Crystal; Space group; System; Method; Remark; Total magnetic moment per atom [μB/atom]
Mg2Y2MnS6; C2/m; in the Mg2Sc2MnS6 lattice; HSE06; -; 0.5
Ni5S; P-1; on the lattice of Pd5S; HSE06; doubtful: the cells may differ in a second way, such as a distortion that only some of them made, so their differences needn't come from the stated change; 0.7
Mn3P; I-4; -0.8% axial strain in the [001] direction; r2SCAN; -; 2.3
MnGa4; Im-3m; +1.5% shear, axes [110] and [001]; HSE06; not the ground state; 0.2